DFT results

formula; space group; theory; remark; result
In6Si5; R-3c; r²SCAN+D3(BJ)-ATM; -; hole mass (harmonic mean over directions) 0.207 m_e
Sn2Si3Ge3; Cm; DFT-HSE06; -; "hole mass (harmonic mean over directions) 0.118 m_e; shear modulus (Hill average) 49.82 GPa; Young's modulus (Hill average) 121.3 GPa; highest zone-centre vibration of the computed cell 471.4 cm⁻¹; energy of mixing from SnSi3 and SnGe3 in the Cm structure -3.267 meV/atom; Poisson's ratio (Hill average) 0.218"
Mg2SiGePSb3; P1; PBEsol+D3(BJ); -; "hole mass (harmonic mean over directions) 0.188 m_e; energy of mixing from Mg2Si2PSb3 and Mg2Ge2PSb3 in the C2 structure -0.659 meV/atom"
AgAuAlAsS4; P1; HISS; doubtful: it relaxed to a cell whose proportions differ from the given one's by over 8%; "hole mass (harmonic mean over directions) 1.284 m_e; highest zone-centre vibration of the computed cell 526.5 cm⁻¹"
Cd2Pb4Se5S; C2/m; DFT-r2SCAN; -; "hole mass (harmonic mean over directions) 0.237 m_e; highest zone-centre vibration of the computed cell 196.5 cm⁻¹"
Ti2N2O; I4/mmm; WC; doubtful; hole mass (harmonic mean over directions) 0.501 m_e
RaAuTeF; P4/nmm; DFT-PBEsol; doubtful: the gap is so narrow that the bands may be inverted; hole mass (harmonic mean over directions) 0.275 m_e
Al2PNbO8; Cmmm; TASK; -; hole mass (harmonic mean over directions) 1.881 m_e
Zn3PCl3; Pm; BEEF-vdW; -; hole mass (harmonic mean over directions) 0.421 m_e
Ag2PbSe2; P-3m1; DFT-PBEsol; doubtful: the gap is so narrow that the bands may be inverted; hole mass (harmonic mean over directions) 0.686 m_e
NbAlBa2O6; Fm-3m; DFT-HSE06; doubtful; hole mass (harmonic mean over directions) 1.196 m_e
NbAg3SeTe3; R3m; DFT-r2SCAN; -; hole mass (harmonic mean over directions) 0.392 m_e
ZnSr2O2Cl2; I4/mmm; r²SCAN+rVV10; -; hole mass (harmonic mean over directions) 0.721 m_e
RbCN; Pmmn; DFT (LDA); -; "hole mass (harmonic mean over directions) 2.828 m_e; shear modulus (Hill average) 5.07 GPa; Young's modulus (Hill average) 14.00 GPa; Poisson's ratio (Hill average) 0.381; longitudinal speed of sound in a polycrystal 3.173 km/s"
SrBa3AsSe2I; Pm; DFT-r2SCAN; -; "hole mass (harmonic mean over directions) 0.528 m_e; highest zone-centre vibration of the computed cell 149.9 cm⁻¹; energy of mixing from Ba4AsSe2I and Sr4AsSe2I in the P2/m structure 11.29 meV/atom"
YLa3Te4F4; P2/m; DFT (LDA); -; hole mass (harmonic mean over directions) 0.377 m_e